{"compound": "Ru2Pt", "space_group": "P-62m", "system": "on the lattice of Ru2Ni", "method": "PBEsol", "ρ(300 K) [μΩ cm]": 13.8}
{"compound": "CNRu2Ta2", "space_group": "#6", "method": "r²SCAN", "ρ(300 K) [μΩ cm]": 120.9}
{"compound": "CuNiScZn", "space_group": "#216", "method": "PBEsol", "ρ(300 K) [μΩ cm]": 22.3}
{"compound": "AlRuTa", "space_group": "#107", "system": "same cell size and shape as MoRuAl", "method": "PBEsol", "ρ(300 K) [μΩ cm]": 51.4}
{"compound": "InLuZn2", "space_group": "#225", "method": "PBEsol", "remark": "doubtful: two programs disagree under PBEsol", "ρ(300 K) [μΩ cm]": 17.2}
{"compound": "Mo3Nb4Ru", "space_group": "#123", "method": "r²SCAN", "ρ(300 K) [μΩ cm]": 10.4}
{"compound": "GeNi2Ti", "space_group": "#194", "system": "same cell size and shape as ZrNi2Ge", "method": "PBEsol", "ρ(300 K) [μΩ cm]": 52.8}
{"compound": "MgPd6Sc", "space_group": "#123", "method": "r²SCAN", "ρ(300 K) [μΩ cm]": 15.3}
{"compound": "Al3CaGe", "space_group": "#8", "system": "same cell size and shape as CaGa3Ge", "method": "PBEsol", "ρ(300 K) [μΩ cm]": 24.4}
{"compound": "Zr2C", "space_group": "R-3m", "method": "PBEsol", "ρ(300 K) [μΩ cm]": 21.8}
{"compound": "GaLaSnY", "space_group": "#38", "system": "same cell size and shape as LaYGaAl", "method": "PBEsol", "ρ(300 K) [μΩ cm]": 68.0}
{"compound": "Ta2WNb3", "space_group": "Amm2", "method": "PBEsol", "ρ(300 K) [μΩ cm]": 14.6}
{"compound": "Ru4Sc3W", "space_group": "#123", "method": "PBEsol", "ρ(300 K) [μΩ cm]": 9.9}
{"compound": "LaPd2Y", "space_group": "#38", "method": "PBEsol", "ρ(300 K) [μΩ cm]": 21.1}
{"compound": "Al3PtTa2", "space_group": "#194", "system": "same cell size and shape as Ta2NiAl3", "method": "PBEsol", "ρ(300 K) [μΩ cm]": 13.1}
{"compound": "AgAl7Ca2", "space_group": "#115", "system": "same cell size and shape as La2AgAl7", "method": "PBEsol", "ρ(300 K) [μΩ cm]": 17.6}